{"formula": "InHf3F15", "sg": "R-3c, No. 167", "case": "at T = 300 K", "xc": "r²SCAN", "cutoff frequency for 50% of the phonon heat transport [1/cm]": 62, "cutoff frequency for 90% of the phonon heat transport [1/cm]": 174}